Calculated properties

When F6 Mg2 V1 (space group P4_2/mnm) is calculated with r²SCAN+U, the bulk modulus is 105 GPa.
When Ag2 Cd1 Si1 Te4 (space group I-42m) is calculated with HSE06, the calculated lowest direct bandgap is 1.10 eV, the density is 5.68 g/cm^3 and the energy above the convex hull of competing phases is -4 meV atom⁻¹.
We ran AFQMC on cohesion (against r²SCAN+rVV10) on Ga1 O3 Si1 (space group P-31m) and found that its cohesive energy correction ΔE_coh from AFQMC is -0.10 eV atom⁻¹.
When O4 Sn1 Zr1 (space group P2/c) is calculated with r2SCAN, the mean Li half-cell voltage on discharge to 1.5 V is 1.82 V, the capacity for lithium uptake on discharge to 1.5 V is 326 mAh/g, the volumetric change when discharged against lithium to a 1.5 V cut-off is 60 % and the proportion of total capacity available from complete Sn reduction is 100 %.
We ran r²SCAN+rVV10 on Al1 Cu1 Se1 Te1 (space group I2_12_12_1) and found that its total magnetic moment per atom is 0.00 μB/atom.
When Ag1 Ga1 Mg2 S4 (space group I-42m) is calculated with AFQMC on the volume (with the RPA's size correction), the bulk modulus from auxiliary-field quantum Monte Carlo is 66.1 GPa, the AFQMC equilibrium volume is 21.92 A^3/atom and the volume correction ΔV/V from AFQMC is -0.9 %.
When Dy2 Mn1 Ni1 O6 (space group P2_1/c) is calculated with r²SCAN+U, the ΔHf is -2.90 eV atom⁻¹.
In experiments on Al2O3 (R-3c), the density is 3970 kg/m³ (hexagonal) and the cohesive energy is 731 kcal/mol (corundum). We ran r2SCAN on alpha-aluminum(III) oxide and found that its density is 3.99 g/cm^3, its energy above the convex hull of competing phases is -314 meV atom⁻¹ and its energy of cohesion is 6.45 eV atom⁻¹.
We ran HSE06 on P1 Rh1 S1 (space group P2_13) and found that its calculated lowest direct bandgap is 2.49 eV and its calculated SOC-corrected band gap is 2.23 eV.
We ran r2SCAN on dolomite-type BaTi(BO3)2 (space group R-3) and found that its bulk modulus is 106 GPa.
When Mn3 O12 Se4 (space group P2_1/c) is calculated with r²SCAN+U+rVV10, the total magnetic moment per atom is 0.00 μB/atom.
When an Ir1 Zr2(3 3 2) slab (space group I4/mcm) is calculated with r2SCAN, the vacuum work function is 3.84 eV.